Computed values

1. Mg-substituted Pbca Hf0.5Zr0.5O2 (antipolar orthorhombic), Mg/(all cations) = 3.12%, compensating O vacancy site fraction = 1.56%, in-plane lattice fixed to the polar phase's (111) plane at -3% biaxial strain, most stable orientation of this phase, one Zr16Hf15MgO63 special quasirandom structure: r2SCAN+rVV10 effective coordination number of Mg 5.7, mean bond length of Mg 2.091 Å, effective coordination number of Hf 6.7, mean bond length of Hf 2.107 Å, effective coordination number of Zr 6.7, mean bond length of Zr 2.127 Å
2. tetragonal (P42/nmc) phase of HfO2 doped with Mg on 3.12% of cation sites, with 1.56% of the O sites vacant for charge compensation, in-plane lattice fixed to the polar phase's (001) plane at -1% biaxial strain, most stable orientation of this phase, one Hf31MgO63 special quasirandom structure: r2SCAN+rVV10 (remark: the tetragonal cell is distorted, and is tetragonal only on average) effective coordination number of Mg 4.9, mean bond length of Mg 2.072 Å, effective coordination number of Hf 6.6, mean bond length of Hf 2.125 Å, effective coordination number of O 3.4, mean bond length of O 2.127 Å
3. Mg-substituted Pbca ZrO2 (antipolar orthorhombic), Mg/(all cations) = 3.12%, compensating O vacancy site fraction = 1.56%, in-plane lattice fixed to the polar phase's (111) plane at -1% biaxial strain, most stable orientation of this phase, one Zr31MgO63 special quasirandom structure: r2SCAN+rVV10 effective coordination number of Mg 5.8, mean bond length of Mg 2.123 Å, effective coordination number of Zr 6.8, mean bond length of Zr 2.141 Å, effective coordination number of O 3.4, mean bond length of O 2.139 Å
4. tetragonal (P42/nmc) phase of ZrO2 doped with Mg on 6.25% of cation sites, with 3.12% of the O sites vacant for charge compensation, in-plane lattice fixed to the polar phase's (001) plane at 0% biaxial strain, most stable orientation of this phase, one Zr30Mg2O62 special quasirandom structure: r2SCAN+rVV10 (remark: the tetragonal cell is distorted, and is tetragonal only on average) effective coordination number of Mg 4.9, mean bond length of Mg 2.060 Å, effective coordination number of Zr 6.5, mean bond length of Zr 2.148 Å, effective coordination number of O 3.3, mean bond length of O 2.145 Å
5. rock-salt MgO with 2 Be for Mg in 16 formula units, one quasi-random cell, (111) film at 0% biaxial strain, space group Cm: r2SCAN+rVV10 (remark: not checked against measurements) effective coordination number of Mg 5.9, largest displacement of Mg from its ideal site 0.12 Å, largest displacement of O from its ideal site 0.20 Å
6. Mg-doped monoclinic ZrO2 (P21/c) with Mg on 6.25% of cation sites and charge-compensating vacancies on 3.12% of O sites, relaxed lattice parameters and positions (zero stress), one Zr30Mg2O62 SQS, no configurational averaging: r2SCAN+rVV10 effective coordination number of Mg 5.7, mean bond length of Mg 2.113 Å, effective coordination number of Zr 6.6, mean bond length of Zr 2.134 Å, effective coordination number of O 3.4, mean bond length of O 2.135 Å
7. Mg-doped monoclinic HfO2 (P21/c) with Mg on 6.25% of cation sites and charge-compensating vacancies on 3.12% of O sites, in-plane lattice fixed to the polar phase's (111) plane at +2% biaxial strain, most stable orientation of this phase, one Hf30Mg2O62 special quasirandom structure: r2SCAN+rVV10 effective coordination number of Mg 5.7, mean bond length of Mg 2.104 Å, effective coordination number of Hf 6.6, mean bond length of Hf 2.118 Å, effective coordination number of O 3.4, mean bond length of O 2.117 Å
8. polar orthorhombic (Pca21) Hf0.5Zr0.5O2 with Mg on 6.25% of the cation sites and compensating vacancies on 3.12% of the O sites, (001) film at +2% biaxial strain, one quasi-random Hf15Zr15Mg2O62 cell: r2SCAN+rVV10 effective coordination number of Mg 4.9, mean bond length of Mg 2.083 Å, effective coordination number of Hf 6.5, mean bond length of Hf 2.135 Å, effective coordination number of Zr 6.5, mean bond length of Zr 2.152 Å
9. perovskite BaTiO3 with 1 Mg for Ba in 8 formula units, stress-free, space group P4mm: r2SCAN+rVV10 (remark: not checked against measurements) effective coordination number of Mg 4, largest displacement of Mg from its ideal site 1.16 Å, mean bond length of Ti 1.937 Å, shortest bond of Ti 1.793 Å, effective coordination number of Ti 5, largest displacement of Ti from its ideal site 0.28 Å